First-principles data

According to DFT (PBEsol), ordered BaAgBiSe0.5S2.5 in Pm, No. 6 has a bulk modulus of 45 GPa.

At the Stillinger-Weber (force field) level, ordered Cd0.75Zn0.25Se0.25Te0.75 in Pmm2, No. 25 shows a bulk modulus of 47 GPa.

According to PET-OMat-S (machine-learned potential), ZnCaK2STe2 in Cm, No. 8 has a bulk modulus of 18 GPa.

At the PET-MAD-S 1.6 (machine-learned potential) level, Hf2GaBi3 in P-4m2 shows a bulk modulus of 79 GPa.

At the DFT (PBEsol) level, Co3CrTa2 in R-3m, No. 166 shows a bulk modulus of 273 GPa.

According to DFT (r2SCAN), Al9NiTi2 in P-1, No. 2 has a bulk modulus of 108 GPa.

At the DFT (PBEsol) level, ZrNb3Al2C2 in P3m1 shows a bulk modulus of 171 GPa.

According to PET-MAD-S 1.6 (machine-learned potential), AlGaInN3 in P63mc, No. 186 has a bulk modulus of 178 GPa.

At the DFT (PBEsol) level, Al3CuN2S2 in P-4m2, No. 115 shows a bulk modulus of 135 GPa.

According to DFT (PBEsol), B3PAsSb in P3m1, No. 156 has a bulk modulus of 133 GPa.

According to PET-OMAD-S (machine-learned potential), Cd2BeSeTe2 in P3m1, No. 156 has a bulk modulus of 46 GPa.

At the DFT (PBEsol) level, YCsS2O8 in P-3m1, No. 164 shows a bulk modulus of 26 GPa.

At the DFT (PBEsol) level, Hf2GaP in P63/mmc shows a bulk modulus of 127 GPa.

According to DFT (PBEsol), HfCu2Na2Te4 in C2/m, No. 12 has a bulk modulus of 36 GPa.

At the DFT (PBEsol) level, GaIrCaBa in R3m, No. 160 shows a bulk modulus of 26 GPa.

According to PET-OMat-S (machine-learned potential), Ag2GeS2Te in Imm2 has a bulk modulus of 45 GPa.

At the MACE-MPA-0 (machine-learned potential) level, Pd2FeCr2 in Cmcm, No. 63 (remark: doubtful: it relaxed to a cell whose proportions differ from the given one's by over 8%) shows a bulk modulus of 126 GPa.

According to optB86b-vdW, AlIr7 in Fm-3m, No. 225 has a bulk modulus of 333 GPa.

At the DFT (PBEsol) level, ordered InP0.4As0.4Sb0.2 in R3m, No. 160 shows a bulk modulus of 56 GPa.

According to DFT (PBEsol), NaSrP in P-62m has a bulk modulus of 41 GPa.

According to PET-OMat-S (machine-learned potential), AgPd2Mg in Fm-3m, No. 225 has a bulk modulus of 111 GPa.

At the PET-MAD-S 1.6 (machine-learned potential) level, Ac4AsPH4Br2 in C2/m shows a bulk modulus of 43 GPa.

At the SevenNet-0 (machine-learned potential) level, VTaC in P31m, No. 157 shows a bulk modulus of 231 GPa.

According to PET-MAD-S 1.6 (machine-learned potential), Rb2HgSe in Fm-3m has a bulk modulus of 15 GPa.